zinc-blende BN, (Be_{B} + Vac_{N}) complex, q = +1, S = 1/2, approximately C_3v symmetry by DD-PBE0 on HSE06 geometries → net spin on all the B atoms 0.69 electrons, net spin on all the Be atoms 0.12 electrons, net spin on all the N atoms 0.19 electrons
clean MgO(100), surface O atom (bonded to 5 Mg, and to B of the adsorbate; 0.2 Å above the adsorbate-free surface's top heavy atom) beside intact adsorbed BF3, adsorption density 0.71 nm⁻² by r²SCAN on r²SCAN+rVV10 geometries → Bader charge of O (ground state) -1.67 e, Bader charge of O (with the core hole, counting its charge) -0.95 e
amorphous In-Ga-Zn oxide (In:Ga:Zn = 1:1:2), O atom (neighbours Zn at 1.96 Å (which has 3 O), Ga at 2.03 Å (3 O), In at 2.13 Å (5 O), Zn at 2.19 Å (4 O); 2.96 Å from the defect) at an O vacancy (charge 0; the missing O was bonded to 2 In, 1 Ga and 1 Zn; nearest metals Ga at 1.6 Å, In at 1.9 Å, Zn at 2.3 Å, In at 2.7 Å and Ga at 3.0 Å) by r²SCAN (remark: not checked against measurements; a learned potential made the glass; includes a lasting rearrangement of the glass; with the core hole its sign may differ) → initial-state O 1s binding-energy shift (relative to its element's mean in the defect-free film) 0.54 eV, initial-state O 1s binding-energy shift (relative to the same atom without the defect) 0.49 eV
ordered Hf0.5Zr0.5O2 in No. 7, (C_{O} + Y_{Zr}) complex, polar orthorhombic phase, Hf and Zr in alternate (001) planes, charge +2, at a 4-fold site of O, C1 symmetry, local vibrational mode: the highest of 2 by r²SCAN → share of the mode's kinetic energy (on the defect's C) 0.60, share of the mode's kinetic energy (on an O 1.39 Å from the defect's C, the higher in share of 2 such) 0.20, share of the mode's kinetic energy (on an O 1.39 Å from the defect's C, the lower in share of 2 such) 0.19
AlH(CH3)2(ad) → Al(CH3)2(ad) + H(ad) on Al/Sc-terminated Al3Sc(111) precovered with 8.6 × 10¹⁴ Cl atoms/cm², A = 1.16 nm² by RPBE//rev-vdW-DF2 (remark: the saddle has no imaginary mode on a rigid slab; the layer rearranges into a higher form than its reference, and a lower one may exist; it binds differently on the clean surface; the top lies below the separated reactants or products) → energy of the transition state less that on the clean surface, both relative to the gas 0.67 eV
Ni2Al3 in No. 164, (N_{i} + Vac_{Al}) complex, vacancy on Al Wyckoff site 2d by RPBE (remark: not checked against measurements; a lower pair with a displaced host atom isn't counted; only metastable, as the same atoms are lower as a pair) → formation energy relative to that of N's most stable site (extreme Ni-rich limit, where a native defect costs no energy) 1.89 eV, formation energy relative to that of N's most stable site (extreme Al-rich limit, where a native defect costs no energy) 3.31 eV, formation energy relative to that of N's most stable site (chemical potentials midway between their two extremes) 2.56 eV
zinc-blende GaAs in No. 216, (O_{As} + Se_{As}) complex, charge +1, spin 1/2, about Cs symmetry, nucleus: As with 4 Ga at 2.45 to 2.47 Å, 10.24 Å from the atom with the most spin by PBEsol on HSE06 geometries (remark: this charge is never the stable one; rough, as it's sensitive to the k-mesh) → quadrupole coupling eQVzz/h of ⁷⁵As -10.4 MHz
PtSSe/ZrS2 heterobilayer (PtSSe on top, ordered Se-Pt-S from the bottom) at the midpoint between the AbC AcB and AbC BaC stackings, stacking sequence read from the bottom up, capital letters denote anions, lattice-matched by strain by rev-vdW-DF2 (remark: not checked against measurements) → electrostatic potential step (vacuum above minus below) -662.6 mV
Ti2CN in No. 141, Mn_{i} center, atomically ordered alloy by optB86b-vdW on r²SCAN geometries (remark: not checked against measurements) → solution energy (against bulk Mn) 6.24 eV
complex of one oxygen vacancy and 2 hydrogen atoms near the interface of Al2O3 on Ge(001), depth 0.4 Å into a-Al2O3 above interface 1, the upper Ge(001) face by HSE (remark: one site in one model; one charge is only metastable; this method missed its lab check) → transition level above valence band of Ge (-1/-2) 0.84 eV
wurtzite AlN in P63mc, Li on Al's site next to Ti on Al's site, charge +1, spin 1, about C1 symmetry, nucleus: Al with 4 N at 1.86 to 1.89 Å, 1.89 Å from the atom with the most spin by PBEsol on HSE06 geometries (remark: the ground state is unsure) → net spin on the atom (in its Voronoi cell) 0.000 electrons
aqueous species TeO(C3H3O4)2(OH)3⁻, octahedral, singlet, ligand bound by 2 carboxyl O, protonated at carboxyl O ×2; ligand, in any protonation state: malonate by B3LYP-D4/C-PCM with 12 explicit outer waters → mean bond length from Te to the ligand's carboxyl O 2.115 Å, mean bond length from Te to oxo 1.856 Å, mean bond length from Te to hydroxide 1.955 Å, number of hydrogen bonds donated to the outer waters 2, number of hydrogen bonds accepted from the outer waters 8